Calculated properties

According to r2SCAN+rVV10, a free-standing (100) film of 8 cation layers cut from tetragonal (P42/nmc) HfO2 (indexed on a 3.6 × 3.6 × 5.2 Å cell, with 5 H2O taken up on each face per 37 Å² cell) (remark: not checked against measurements; it may have no barrier to the lower form; some molecules are loosely bound and turn easily; sensitive to the arrangement of H; only metastable; the k-mesh can miss a band edge) has an E_ea relative to the bulk conduction-band edge (mean of both sides) of 1.02 eV.